Calculations on Br-atom loss on electron ionization of gaseous VBr2 (products: VBr⁺ + Br + 2 e⁻) with r2SCAN-D4//ωB97X-D3(BJ) (remark: not checked against measurements; an electronic state is unsure) yield a thermodynamic threshold energy at 0 K of 11.53 eV.